amorphous SiO2 with 4.1 OH per nm², carrying the product of O-H* + WCl5 → O-WCl4* + HCl, reaction WCl4* + H2 → WHCl3* + HCl, 1.45 nm² cell, gas at 10 Pa by transition-state theory on r2SCAN+rVV10 (remark: not checked against measurements; one patch of a glass that a learned potential made; the precursor's own reaction is doubtful; the saddle may be that of another motion; the slab has a lower form) => activation energy for reaction out of the adsorbed state from the Arrhenius equation at 250 °C 1.00 eV, log10(ν / s⁻¹) of the reaction out of the adsorbed state at 250 °C 11.4, log10 of the rate constant from the adsorbed state in s⁻¹ at 250 °C 1.8, log10(k_rev/s⁻¹) at 250 °C 12.4, log10 of the reactive sticking probability at 250 °C -11.8
TiN(111), with a full layer of O in the places of the next N, and H on one O in three, reaction Ru(PhEt)(Et-chd) → C16H21Ru* + H* (by C-H scission; Ru(PhEt)(Et-chd) = (1-ethyl-1,4-cyclohexadiene)(ethylbenzene)ruthenium), 0.93 nm² cell, gas at 10 Pa by transition-state theory on rev-vdW-DF2//r2SCAN+rVV10 (remark: this method missed its lab check on sticking probabilities; crowded by its periodic images; the product can fall back, so it assumes a further step that takes 1 s; with estimated vibrations) => log10 of net reaction events per site per second at 150 °C, disregarding competing reactions -31.7, log10 of net reaction events per site per second at 250 °C, disregarding competing reactions -29.0, log10 of net reaction events per site per second at 350 °C, disregarding competing reactions -27.1, log10 of net reaction events per site per second at 450 °C, disregarding competing reactions -25.7
Ru(0001) (clean surface), reaction Ru(acac)3 → Ru(acac)2* + acac* (Ru(acac)3 = tris(acetylacetonato)ruthenium) at a full inhibitor layer of aniline (bound by aniline → C6H6N* + ½ H2; 1.9 per nm²), 1.57 nm² supercell by optB88-vdW//r2SCAN+rVV10 (remark: not checked against measurements; its electronic state is in doubt) => E(adsorbed products) − E(separated reactants) -0.26 eV
Cu(111) (clean surface), reaction C4H11O3Si* → C4H9* + H2O3Si* at a full inhibitor layer of butyltrihydroxysilane (bound by Si(nBu)(OH)3 → SiC4H11O3* + ½ H2; 5.4 per nm²), 1.48 nm² supercell by transition-state theory on optB88-vdW//r2SCAN+rVV10 (remark: r2SCAN+rVV10 missed its lab check on layers' densities and losses; the reference surface relaxed to a lower form; with estimated vibrations) => Arrhenius activation energy of the forward reaction at 250 °C 2.89 eV, log10 of the forward rate constant in s⁻¹ at 250 °C -14.2, log10 of the site-normalised forward rate (s⁻¹) at 250 °C, reverse step neglected -14.2
amorphous HfO2 with 6.7 OH per nm², reaction MoOCl4 → MoOCl3* + Cl*, 1.19 nm² cell by HSE06-D3(BJ)//r2SCAN+rVV10 (remark: r2SCAN+rVV10 missed its lab check on barriers; a lower path may exist; a proton moves first, over the path's highest saddle; includes a rearrangement of the surface; one patch of a glass that a learned potential made; other bonds change too) => activation barrier from the adsorbed state 0.24 eV
W(110) (clean surface), tetrakis(dimethylamido)hafnium adsorbed on a full inhibitor layer of benzoic acid (bound by PhCOOH → C7H5O2* + ½ H2; 2.0 per nm²), less one molecule per cell,, cell footprint 1.48 nm², gas pressure set to 10 Pa by transition-state theory on optB88-vdW//r2SCAN+rVV10 (remark: not checked against measurements; with estimated vibrations) => base-10 logarithm of the equilibrium fractional coverage of the intact adsorbate at 250 °C, without reactions -2.7
Mo native oxide, modeled as a-MoO3 with 4.1 OH/nm², tricarbonyl(trimethylenemethane)ruthenium adsorbed on a full inhibitor layer of bis(dimethylamino)dimethylsilane (bound by SiMe2(NMe2)2 + H* → SiC4H12N* + C2H7N; 2.0 per nm²), 1.46 nm² supercell by transition-state theory on r2SCAN+rVV10 (remark: not checked against measurements; one patch of a glass that a learned potential made; with estimated vibrations) => log10 of the rate coefficient for molecular desorption in s⁻¹ at 150 °C 12.2
amorphous Si3N4 with 4.3 NH2 and 4.3 NH per nm², carrying the product of N-H* + CoCp2 → N-Co(C5H5)* + CpH, reaction Co(C5H5)* + H2 → CoH* + CpH, cell footprint 1.16 nm², gas pressure set to 10 Pa by transition-state theory on optB88-vdW//r2SCAN+rVV10 (remark: not checked against measurements; its edge-sharing tetrahedra may be unusually reactive; one patch of a glass that a learned potential made; the precursor's own reaction is doubtful; the reference surface relaxed to a lower form; the slab has a lower form) => log10(k_rev/s⁻¹) at 250 °C 12.8, EA (Arrhenius) for volatile product desorption at 250 °C 1.08 eV, log10 of the desorption rate constant of the gaseous product in s⁻¹ at 250 °C 6.9, log10 of the reactive sticking probability at 250 °C -12.9
dimerized Si(100)-(2×1) surface saturated with one H atom per dimer atom, reaction Si-H* + Hf(OiPr)4 → Si-OiPr* + HfH(OiPr)3 (Hf(OiPr)4 = tetraisopropoxohafnium), cell footprint 2.36 nm², gas pressure set to 10 Pa by transition-state theory on rev-vdW-DF2//r2SCAN+rVV10 (remark: this method missed its lab check on sticking probabilities) => activation energy for reaction out of the adsorbed state from the Arrhenius equation at 250 °C 0.92 eV, log10 of the rate constant from the adsorbed state in s⁻¹ at 250 °C 3.0, log10(k_rev/s⁻¹) at 250 °C 7.4, log10 of the reactive sticking probability at 250 °C -10.3
Si0.5Ge0.5(100) with Si–Ge dimers each carrying OH on the Si and H on the Ge, the OH alternating sides along the row, reaction Ge-H* + MoOCl4 → Ge-(MoOCl4·H)*, cell footprint 1.22 nm², gas pressure set to 10 Pa by transition-state theory on r2SCAN+rVV10 (remark: this method missed its lab check on sticking probabilities; an electron probably moves on adsorption; one random arrangement of the alloy; the product can fall back, so it assumes a further step that takes 1 s; with estimated vibrations) => log10 of net reaction events per site per second at 150 °C, disregarding competing reactions -13.8, log10 of net reaction events per site per second at 250 °C, disregarding competing reactions -11.4, log10 of net reaction events per site per second at 350 °C, disregarding competing reactions -9.9, log10 of net reaction events per site per second at 450 °C, disregarding competing reactions -9.5
wurtzite CoO(0001) with 5.7 bridging OH per nm² (a model of cobalt's native oxide), tetrakis(dimethylamido)hafnium adsorbed on a full inhibitor layer of 3-hexyne (bound by hexyne + H* → C6H11*; 2.8 per nm²), less one molecule per cell,, 1.40 nm² cell by transition-state theory on HSE06-D3(BJ)//r2SCAN+rVV10 (remark: not checked against measurements; it binds more strongly between the inhibitors; rates may be too high at low temperature; with estimated vibrations) => Ea(molecular desorption, 250 °C) in the Arrhenius rate law 0.83 eV, log10 of the rate coefficient for molecular desorption in s⁻¹ at 150 °C 9.1, log10 of the rate coefficient for molecular desorption in s⁻¹ at 250 °C 11.1, log10 of the rate coefficient for molecular desorption in s⁻¹ at 350 °C 12.3
a-Al2O3 with an OH site density of 7.2 sites/nm², reaction O-H* + SiHCl3 → O-SiHCl2* + HCl, cell footprint 1.11 nm², gas pressure set to 10 Pa by transition-state theory on optB88-vdW//r2SCAN+rVV10 (remark: r2SCAN+rVV10 missed its lab check on sticking probabilities; a lower path may exist; an adduct forms first, over the path's highest saddle; includes a surface proton's move; one patch of a glass that a learned potential made; other bonds change too; the slab has a lower form) => log10 of the rate constant from the adsorbed state in s⁻¹ at 250 °C 11.6